Calculated properties

We ran HSE06 on NiRhAsO6 (P-31c) and found that its calculated band gap Eg is 0.06 eV.
When CaYRh (I4mm, tetragonal) is calculated with r2SCAN+rVV10 (remark: metallic, and in good metals electrons carry most of the heat), the ratio of bulk to shear moduli (K/G) is 2.30, the longitudinal speed of sound is 3.91 km s⁻¹, the transverse speed of sound is 2.05 km s⁻¹, the average acoustic velocity is 2.29 km s⁻¹, the Debye characteristic temperature is 231 K and the lower limit of lattice thermal conductivity is 0.51 W/(m·K).
We ran r²SCAN on CaAg11Al (C2/m, monoclinic) and found that its interband ε2 at 0.5 eV is 110, its interband ε2 at 0.75 eV is 64, its interband ε2 at 1 eV is 42, its interband ε2 at 1.25 eV is 24, its interband ε2 at 1.5 eV is 17 and its interband ε2 at 2 eV is 7.5.
We ran r2SCAN+U on NaAc4Co3O12 (Im-3, cubic) and found that its unsigned on-site spin magnetic moment (Co, w/ SOC) is 1.46 μB and its total spin magnetic moment with spin-orbit coupling is 4.24 μB per formula unit.